Computed values

| Compound | Space group | Case | lab value | Functional | Remark | Result |
|---|---|---|---|---|---|---|
| orthorhombic B₂Ru | - | - | - | SCAN | - | density of states within about 0.4 eV of the Fermi level 0.232 states/eV per atom |
| cubic Au | Im-3m, No. 229 | (111)-oriented surface, 17.8 Å film | Au (Fm-3m): mean surface energy 1.41 J/m² (near melting point) | WC | doubtful: it includes the strain energy of another functional's geometry | surface energy 1.15 J/m2 |
| InGa2AlO6 | R3 | neutral Ga vacancy (site 2 of 2), 40-atom cell | - | DFT (PBE) | - | net spin moment of the cell 3 μB; largest spin moment on one atom 0.418 μB |
| rutile O₂Ti | - | (100)-oriented surface, 9.2 Å film | O2Ti (rutile, P42/mnm): mean surface energy 2.2 J/m² (calorimetry) | MACE-MPA-0 (machine-learned potential) | - | surface energy 0.56 J/m2 |
| Si2CN4 | Aea2 | (100) surface, 13.8 Å film | - | r2SCAN meta-GGA | - | electron affinity 2.61 eV |
| TiSn3Se8 | P-3m1 | In substituting for Sn (site 2 of 2), 1 in 9 | - | DFT (PBE) | doubtful: it includes the strain energy of another functional's geometry | substitution energy 0.51 eV |
| CaMgSi | - | (010) film, about 9 Å thick, with Pb for the outermost Mg | - | DFT (PBEsol) | - | density of states within about 0.2 eV of the Fermi level 0.205 states/eV per atom |
| orthorhombic PtSi | Pnma, No. 62 | (010)-oriented surface, 9.0 Å film | PtSi (Pnma): work function 5.4 eV (approximate mid-value of reported values) | DFT (PBE) | - | work function 4.94 eV |